Simulation summary

ωB97M-V//r2SCAN+rVV10 with a CCSD(T) cluster correction run on H-terminated Si(001)-(2×1) under −1.5% in-plane strain, reaction BH3(g) + H* → BH2* + H2(g) (exchange with a surface group; the two bonds swap partners) at a surface Si atom, 2.29 nm² cell (remark: not checked against measurements; a higher saddle may lie on the way; no saddle was found) finished: energy barrier measured from the adsorbed state = 0.72 eV
optB88-vdW//r2SCAN+rVV10 run on CoSi2(111) terminating in a Si-Co-Si sandwich layer, without adsorbates, reaction HfCl4 → HfCl3* + Cl*, 1.10 nm² cell (remark: r2SCAN+rVV10 missed its lab check on barriers; a higher saddle may lie on the way; an unconfirmed saddle) finished: reaction barrier from the adsorbed state = -0.06 eV, TS energy relative to separated reactants = -0.82 eV
ωB97M-V//r2SCAN+rVV10 run on clean (10-10) surface of Al0.25Ga0.75N, reaction NH3(g) → NH2* + H* (dissociative adsorption; NH2 goes to the Ga atom and H to the N atom) at two bonded surface atoms (bare Ga and bare N), 1.29 nm² cell (remark: r2SCAN+rVV10 missed its lab check on barriers; one random arrangement of the alloy; the adsorbed state is at another site) finished: energy barrier measured from the adsorbed state = 1.24 eV
RPBE//r2SCAN+rVV10 run on clean (110) facet of Mo, reaction PhNMe2 → C8H10N* + H* (by C-H scission; PhNMe2 = N,N-dimethylaniline), 1.12 nm² cell (remark: r2SCAN+rVV10 missed its lab check on barriers) finished: reaction barrier from the adsorbed state = 1.01 eV, TS energy relative to separated reactants = 0.05 eV
rev-vdW-DF2//r2SCAN+rVV10 run on hydroxylated bixbyite In2O3(111) (3.4 bridging OH nm⁻²), reaction OH* + EtSH → SEt* + H2O (surface group's replacement), 1.78 nm² cell (remark: not checked against measurements; a barrierless path may exist; a higher saddle may lie on the way; the saddle covers only a later part of the step) finished: energy barrier measured from the start of the path = 0.24 eV, transition state energy with respect to the isolated reactants = -0.85 eV, Ea,rev (from adsorbed products) = 0.53 eV, energetic span of the reaction path, desorption included (largest rise from any state to a later one) = 0.74 eV
rev-vdW-DF2//r2SCAN+rVV10 run on MgF2(110) surface, ligand transfer F* + BCl3 → Cl* + BFCl2, which hands Cl to a top Mg atom (originally bonded to 5 F), 1.58 nm² cell (remark: r2SCAN+rVV10 missed its lab check on barriers; no saddle was found; the ligand ends on another atom) finished: energy barrier from the adsorbed state = 0.46 eV
optB88-vdW//r2SCAN+rVV10 run on clean (0001) facet of Ru, reaction SiMe2(C2H4CF3)(NMe2) → C7H15F3NSi* + H* (by C-H scission; SiMe2(C2H4CF3)(NMe2) = (dimethylamino)dimethyl(3,3,3-trifluoropropyl)silane), 1.01 nm² cell (remark: r2SCAN+rVV10 missed its lab check on barriers; crowded by its periodic images) finished: reaction barrier from the adsorbed state = 0.46 eV, TS energy relative to separated reactants = -0.89 eV
rev-vdW-DF2//r2SCAN+rVV10 run on β-Ga2O3(010), hydroxylated, terminal OH 5.8 nm⁻², bridging OH 5.8 nm⁻², reaction O-H* + GaEt3 → O-GaEt2* + C2H6 (first ligand exchange), 1.37 nm² cell (remark: r2SCAN+rVV10 missed its lab check on barriers; a lower path may exist) finished: energy barrier measured from the adsorbed state = 0.72 eV, transition state energy with respect to the isolated reactants = -0.33 eV, Ea,rev (from adsorbed products) = 1.38 eV, energetic span of the reaction path, desorption included (largest rise from any state to a later one) = 0.72 eV
r2SCAN+rVV10 run on H-covered 4H-SiC(000-1) with bilayer steps, apart from the reacting sites, reaction B(CH3)3(g) → B(CH3)2* + CH3* (dissociative adsorption; B(CH3)2 goes to the C atom and CH3 to the Si atom) at an atom of a step's edge and a top atom bonded to it (bare Si and bare C), 2.62 nm² cell (remark: this method missed its lab check on barriers; no saddle was found; the barrier from the intact adsorbed state is unknown) finished: energy barrier measured from the start of the path = 0.00 eV
r2SCAN+rVV10 run on a-HfO2 with a surface OH coverage of 6.7 per nm², reaction O-H* + ZrCl4 → O-ZrCl3* + HCl, 1.19 nm² cell (remark: this method missed its lab check on barriers; includes a surface proton's move; one patch of a glass that a learned potential made) finished: reaction barrier from the adsorbed state = 1.08 eV
ωB97M-V//r2SCAN+rVV10 with a CCSD(T) cluster correction run on α-cristobalite SiO2(101) with 4.9 single silanols per nm², reaction O-H* + Si(nPr)Cl3 → O-Si(nPr)Cl2* + HCl (first ligand exchange), 1.63 nm² cell (remark: r2SCAN+rVV10 missed its lab check on barriers; a higher saddle may lie on the way) finished: energy barrier measured from the adsorbed state = 0.90 eV, transition state energy with respect to the isolated reactants = 0.25 eV, Ea,rev (from adsorbed products) = 1.29 eV, energetic span of the reaction path, desorption included (largest rise from any state to a later one) = 0.90 eV
r2SCAN+rVV10 run on H-terminated Ge(001)-(2×1) except at the reaction site, reaction AsH2C(CH3)3(g) → AsHC(CH3)3* + H* (dissociative adsorption) at the two atoms of one dimer (bare Ge and bare Ge), 2.56 nm² cell (remark: this method missed its lab check on barriers) finished: energy barrier measured from the adsorbed state = 0.61 eV, transition state energy with respect to the isolated reactants = -0.60 eV, reverse activation barrier Ea(rev) = 1.49 eV
rev-vdW-DF2//r2SCAN+rVV10 run on bare TiN(100), reaction C4H9S* → C4H8 + SH* at a full inhibitor layer of butanethiol (bound by BuSH → C4H9S* + ½ H2; 5.6 per nm²), 1.78 nm² cell (remark: r2SCAN+rVV10 missed its lab check on layers' densities and losses) finished: ΔE‡ = 2.57 eV, largest step barrier relative to a minimum on the path = 2.64 eV, reaction energy ΔE, products in the adsorbed state = 0.66 eV, ΔEr (gaseous product desorbed) = 0.98 eV, desorption energy of the gaseous by-product = 0.32 eV
r2SCAN+rVV10 run on non-crystalline Si3N4 with 4.3 surface NH2 and 4.3 surface NH per square nanometer, reaction N-H* + Ge2H6 → N-GeH2(GeH3)* + H2, 1.16 nm² cell (remark: this method missed its lab check on barriers; its edge-sharing tetrahedra may be unusually reactive; one patch of a glass that a learned potential made; the slab has a lower form) finished: reaction barrier from the adsorbed state = 1.93 eV, TS energy relative to separated reactants = 1.43 eV
r2SCAN+rVV10 run on a-Al2O3 with a surface OH coverage of 7.2 per nm², reaction C2H5S* + H2 → EtSH + H* at a full inhibitor layer of ethanethiol (bound by EtSH + OH* → C2H5S* + H2O; 4.5 per nm²), 1.11 nm² cell (remark: this method missed its lab check on layers' densities and losses; an approximate top, which may be no true saddle; one patch of a glass that a learned potential made; the slab has a lower form) finished: reaction barrier from the adsorbed state = 1.45 eV, TS energy relative to separated reactants = 1.40 eV
RPBE//r2SCAN+rVV10 run on H-terminated Si0.5Ge0.5(100)-(2×1) with one H per dimer atom, etch step (*Ge)(*GeH)(*Si)Si(OH) + H2O(g) → (*GeH)(*Si)Si(OH)2 + *GeH (H2O breaking the Si-Ge back bond), at the Si that starts bonded to O at 1.66, Si at 2.36, Ge at 2.40 and Ge at 2.47 Å, whose 2.40 Å bond breaks, 1.22 nm² cell (remark: r2SCAN+rVV10 missed its lab check on barriers; one random arrangement of the alloy) finished: activation energy Ea with respect to the adsorbed reactant state = 1.61 eV, barrier height relative to the separated reactants = 1.46 eV, backward barrier = 1.10 eV
rev-vdW-DF2//r2SCAN+rVV10 run on bare Cu(111), reaction C4H9S* → C4H8 + SH* at a full inhibitor layer of butanethiol (bound by BuSH → C4H9S* + ½ H2; 6.1 per nm²), 1.48 nm² cell (remark: r2SCAN+rVV10 missed its lab check on layers' densities and losses; a higher saddle may lie on the way; its electronic state is in doubt) finished: ΔE‡ = 2.08 eV
optB88-vdW//r2SCAN+rVV10 run on Cu2O(100) with 5.6 bridging OH per nm² (a model of copper's native oxide), reaction HfCl4 → HfCl3* + Cl* (with one of the surface's OH pulled off it and onto the Hf), 1.43 nm² cell (remark: r2SCAN+rVV10 missed its lab check on barriers; a lower path may exist) finished: reaction barrier from the adsorbed state = 0.56 eV, TS energy relative to separated reactants = -0.98 eV
rev-vdW-DF2//r2SCAN+rVV10 run on clean Si0.75Ge0.25(001)-(2×1), coherently strained to the Si lattice constant (−1.0%), reaction C (adatom) + Si (top layer) → C (top layer) + Si (adatom) (an adatom's exchange into the top layer), 2.36 nm² cell (remark: not checked against measurements; one random arrangement of the alloy) finished: E_act = 0.91 eV, reverse activation barrier Ea(rev) = 1.18 eV
ωB97M-V//r2SCAN+rVV10 run on Mo native oxide, modeled as a-MoO3 with 4.1 OH/nm², reaction MoF6 → MoF5* + F* (with one of the surface's OH pulled off it and onto the Mo, so that the unit has no bond to the surface), 1.46 nm² cell (remark: r2SCAN+rVV10 missed its lab check on barriers; from a constrained structure, not a true saddle; one patch of a glass that a learned potential made) finished: reaction barrier from the adsorbed state = 0.24 eV, TS energy relative to separated reactants = 0.00 eV
rev-vdW-DF2//r2SCAN+rVV10 run on unpassivated Rh(111) surface, reaction NMe2* → MeN=CH2* + H* (ligand's decomposition on a metal; following HNMe2 → NMe2* + H), 0.99 nm² cell (remark: its electronic state is in doubt; r2SCAN+rVV10's magnetism here may be an artefact) finished: E_act = 0.46 eV, reverse activation barrier Ea(rev) = 0.72 eV
HSE06-D3(BJ)//r2SCAN+rVV10 run on bare anatase TiO2(101), etch step CF4(g) → CF3 (on 1 O) + F (on 1 Ti) (CF4 breaking its C-F bond), 1.16 nm² cell (remark: not checked against measurements) finished: energy barrier from the adsorbed state = 2.65 eV, TS energy relative to separated reactants = 2.43 eV, barrier height for the reverse reaction = 3.63 eV, overall activation barrier (maximum energy increase from any state to a subsequent one) = 2.65 eV
r2SCAN+rVV10 run on bare (111) surface of cubic bixbyite Y2O3, etch step Cl2(g) → Cl (on 1 O) + Cl (on 3 Y) (Cl2 breaking its Cl-Cl bond), 1.94 nm² cell (remark: not checked against measurements; no saddle was found; the barrier from the intact adsorbed state is unknown) finished: activation energy Ea referenced to the path's starting point = 0.00 eV
rev-vdW-DF2//r2SCAN+rVV10 run on amorphous Si2N2O with 1.7 NH2, 3.4 OH and 3.4 NH per nm², reaction O-H* + PH2(tBu) → O-PH(tBu)* + H2 (PH2(tBu) = (tert-butyl)phosphine), 1.18 nm² cell (remark: r2SCAN+rVV10 missed its lab check on barriers; its edge-sharing tetrahedra may be unusually reactive; one patch of a glass that a learned potential made; the slab has a lower form) finished: reaction barrier from the adsorbed state = 2.38 eV, TS energy relative to separated reactants = 1.90 eV
rev-vdW-DF2//r2SCAN+rVV10 run on clean (110) facet of W, reaction [C5H4N]* + Mo(PhEt)2 → [C5H4N]Mo(PhEt)* + PhEt (Mo(PhEt)2 = bis(ethylbenzene)molybdenum) at a full inhibitor layer of pyridine (bound by pyridine → C5H4N* + ½ H2; 4.7 per nm²), less one molecule per cell,, 1.48 nm² cell (remark: not checked against measurements; from a constrained structure, not a true saddle; the top may be a constrained point on the way into the layer) finished: reaction barrier from the adsorbed state = 2.99 eV
RPBE//r2SCAN+rVV10 run on clean Si0.75Ge0.25(001)-(2×1), reaction BH3(g) → BH2* + H* (dissociative adsorption) at the two atoms of one dimer (bare Si and bare Si), 2.41 nm² cell (remark: r2SCAN+rVV10 missed its lab check on barriers; one random arrangement of the alloy) finished: energy barrier measured from the adsorbed state = 0.09 eV, transition state energy with respect to the isolated reactants = -1.54 eV, reverse activation barrier Ea(rev) = 0.03 eV
rev-vdW-DF2//r2SCAN+rVV10 run on clean GaN(11-20), reaction In(CH3)3(g) → In(CH3)2* + CH3* (dissociative adsorption; In(CH3)2 goes to the N atom and CH3 to the Ga atom) at two bonded surface atoms (bare Ga and bare N), 1.14 nm² cell (remark: r2SCAN+rVV10 missed its lab check on barriers; a lower path may exist) finished: energy barrier measured from the adsorbed state = 0.40 eV, transition state energy with respect to the isolated reactants = -1.21 eV, reverse activation barrier Ea(rev) = 0.66 eV
HSE06-D3(BJ)//r2SCAN+rVV10 run on bare monoclinic ZrO2(-111), etch step *OH + *OH → *O + H2O(g) (H2O forming from OH and a neighbouring OH; once the site has reacted with 2 HBr), 1.33 nm² cell (remark: not checked against measurements; a higher saddle may lie on the way; the initial surface may have a lower form; the saddle covers only a later part of the step) finished: E_act = 1.35 eV
r2SCAN+rVV10 run on H/GaN(0001), with the reaction site excluded from the H coverage, reaction NH2* + H* → NH3(g) (recombinative desorption) at two neighbouring top atoms (Al-NH2 and Ga-H), H on three top atoms in four, 1.05 nm² cell (remark: this method missed its lab check on barriers) finished: E_act = 1.39 eV, Ea,rev (from adsorbed products) = 0.42 eV, energetic span of the reaction path, desorption included (largest rise from any state to a later one) = 3.17 eV